- Ag2PtO3 (Cm), temperature: 900, bands: hse06, carriers: electrons, doping: 19: strained cells' stresses (r2SCAN) longitudinal elastic constant supplied to AMSET 163 GPa
- MnFe3O5 (Cmcm): r2SCAN+U (remark: the magnetic order is undecided) largest site-resolved magnetic moment 4.15 Bohr magnetons, saturation magnetization 0.00 T, magnetic energy difference ΔE = E_other − EFM (lowest-energy other order) -111 meV per magnetic atom
- TiSi3C4 (P3m1), (10-16) slab: r²SCAN (remark: may be polar) surface energy per unit area 2.69 J/m²
- CaNiCo2O6 (R-3), (10-14) slab, no spin: r2SCAN+rVV10 surface energy per unit area 1.86 J/m²
- Ag3Sn5P6 (I-43m), temperature: 900, bands: hse06, carriers: electrons, doping: 19: perturbation theory (r2SCAN) optical dielectric constant (AMSET input) 15.5
- lutetium stannate (Lu2Sn2O7) (P41212): HSE06 net spin moment 0.00 μB/atom
- ZnBe4Se5 (R3m): r²SCAN G-modulus 48 GPa, modulus of elasticity in tension 120 GPa
- NaCaTiTaO6 (Pc): r2SCAN with the gap of HSE06, with independent particles film extinction coefficient at 365 nm 0.00, thin-film refractive index (n) at λ = 365 nm 2.39
- Zr4Pd5Sb5 (I-4): r²SCAN spin polarization of the current (negative for minority spin) 0.00 %, lowest plasma frequency ωp along any direction 1.79 eV, plasma frequency maximized over polarization directions 2.13 eV, product of bulk resistivity and electron mean free path 42.2 10⁻¹⁶ Ω m², resistivity times electron mean free path along the axis where the product is smallest 34.0 10⁻¹⁶ Ω m², resistivity–mean free path product along the least favorable axis 47.9 10⁻¹⁶ Ω m²
- Ba8Pd3Pt2 (C2/m): the Boltzmann equation for a metal (r2SCAN, scaled by Ziman's formula, with PBEsol's spin-orbit correction) phonon-limited electrical resistivity at 77 K from the Ziman formula 11.53 uOhm cm
- BaThIr4Ge4 (P4/mmm): r²SCAN bulk modulus B 107 GPa
- Sn3TeSe2 (Pnma): HSE06 computed minimum direct band gap 0.85 eV
- KAuS (Pnma): the Bethe-Salpeter equation (on r2SCAN's bands) BSE binding energy of the lowest singlet exciton 0.639 eV, energy of the first bright exciton relative to the lowest singlet exciton 67 meV, offset above S1 of the lowest singlet exciton that is not optically dark 67 meV, total oscillator strength of the lowest bright exciton 3.76 per nm³, lowest bright exciton oscillator strength for optimally polarised light 11.3 per nm³, ΔEST 72.8 meV
- BiCdO2Br (Pnma): HSE06+D3 formation energy from the elements -1.12 eV atom⁻¹
- In3Ga9O17 (P63/mmc): HSE06 computed minimum direct band gap 2.95 eV, computed band gap in the presence of spin-orbit coupling 2.47 eV
- TlIn3Te5 (R32): r2SCAN+rVV10 volumetric mass density 6.13 g/cc, energy above the convex hull of competing phases 1 meV per atom, cohesive energy per atom 2.98 eV atom⁻¹
- Sc2HfO5 (Cmcm): HSE06 computed band gap 6.58 eV
- LaNb3O6 (P6322): HSE06 electronic contribution to the dielectric constant 7.90, lowest zone-centre optical mode frequency 65 cm-1, highest zone-centre phonon wavenumber with the longitudinal-optical (LO) correction 723 cm-1
- Ba2Y2ZrTiN6 (C2): HSEsol net spin moment 0.00 μB/atom
- LaIrO3 (Pnma): Boltzmann equation in r2SCAN relative coherence contribution to the lattice thermal conductivity at room temperature (BTE, r2SCAN) 4.99 %, max-to-min anisotropy ratio of the phonon thermal conductivity at room temperature from r²SCAN BTE calculations 1.25, lattice contribution to the thermal conductivity along the least conducting axis at room temperature, calculated by solving the BTE with the r²SCAN functional 6.00 W m⁻¹ K⁻¹, average phonon linewidth-to-frequency ratio at room temperature from the Boltzmann transport equation with r2SCAN 2.26 %, isotropic average of the lattice thermal conductivity at room temperature at the r2SCAN level 6.6 W m⁻¹ K⁻¹
- iron monostannide (FeSn) (P4/mmm), double counting: fixed, bands: r2scan, kelvin: 600: r2SCAN+DMFT at 600 K with a fixed double counting sensitivity of the electrical resistivity to a factor-of-ten decrease in the assumed scattering rate 56 %
- PtCu5Zn3 (Imm2): r²SCAN G-modulus 43 GPa, modulus of elasticity in tension 119 GPa
- Cu4Ge2HI4Cl (P-3m1): r2SCAN with independent particles and HSE06's gap, at long wavelengths Δn(ω→0) in the IPA 0.182, long-wavelength refractive index (IPA) 2.49
- Fe8Co7Pd (Pm-3m): r²SCAN G-modulus 98 GPa, modulus of elasticity in tension 251 GPa